La-Pt-Au compound La2PtAu in P21/m, #11 / r²SCAN / reflection dip wavelength λ_dip: 480 nm / reflectance at the local minimum of the reflection spectrum: 33 %
double perovskite BaNdMn2O6 / r2SCAN+U / avg. Bader charge (Ba): 1.57 e / avg. Bader charge (Nd): 2.25 e / avg. Bader charge (Mn): 1.90 e / avg. Bader charge (O): -1.27 e
InGa5 in P4/mmm / r²SCAN / average Bader volume of In: 22.6 Å³ / average Bader volume of Ga: 18.6 Å³
Sc-Rh-Au compound Sc2RhAu in P4/mmm, #123 / r²SCAN / hyperbolic spectral bandwidth Δ(ħω): 0.00 eV / mean ε2 over 800–2500 nm (interband only, no Drude term): 18
AgAlSnS4 (silver aluminum tin sulfide) in Imma, #74 / HSE06 / calculated E_g: 1.41 eV
Sr3Fe2RuO9 (strontium iron ruthenium oxide) in P4/mmm, #123 / r2SCAN+U / N(E_F): 0.062 per eV per atom
Na2SrNp2O7 (sodium strontium neptunium oxide) in I4/mmm, #139 / r²SCAN / magnetization M: 0.00 μ_B/atom
Rb2TlTeS in P21/m, #11 / r2SCAN+rVV10 / visible transmittance T_vis at a film thickness of 10 nm: 79 % / hyperbolic spectral bandwidth Δ(ħω): 1.46 eV / mean ε2 over 800–2500 nm (interband only, no Drude term): 0.48
In-Bi compound In3Bi in I4/mmm, #139 / r2SCAN+rVV10 / imaginary part of the dielectric constant due to interband transitions at 3 eV: 11 / imaginary part of the dielectric constant due to interband transitions at 5 eV: 1.8
Sc-Cu-Zn compound Sc3Cu2Zn4 in C2/m, #12 / r²SCAN / Sc 3d orbital occupancy per atom: 2.1 / occupied Sc 3d band center relative to the Fermi level: -1.76 eV / Cu 3d orbital occupancy per atom: 9.7 / occupied Cu 3d band center relative to the Fermi level: -3.22 eV / Zn 3d orbital occupancy per atom: 9.9 / occupied Zn 3d band center relative to the Fermi level: -7.30 eV
Ti-Mn-Rh compound Ti5MnRh6 in P2/m, #10 / r²SCAN / formation enthalpy: -0.78 eV per atom
Hf3Au4Ge2 (hafnium gold germanide) in P-62m, #189 / r²SCAN / plasma energy ħω_p: 2.49 eV / rms band velocity at the Fermi level: 4.27 ×10⁵ m/s / electrical resistivity times electron MFP: 38.6 ×10⁻¹⁶ Ω m² / lowest Drude plasma frequency: 2.27 eV / maximum Drude plasma frequency: 2.87 eV / ρλ along the most favorable axis: 28.0 ×10⁻¹⁶ Ω m²